{"compound": "Pb3ZnTe4", "space_group": "C2/m", "method": "DFT (r2SCAN)", "mean bond length between the Zn site and its 6 nearest neighbours [Å]": 2.966}
{"compound": "ordered ZnSnS1.5Se0.5", "space_group": "Cm", "method": "DFT (PBEsol)", "mean bond length between the Zn site and its 6 nearest neighbours [Å]": 2.897}